* ordered Hf₀.₂₅Zr₀.₇₅SnTe₄, isolated sheet: PET-OMat-S (machine-learned potential) alloy formation energy referenced to the corresponding ZrSnTe₄ and HfSnTe₄ sheets -0.104 meV atom⁻¹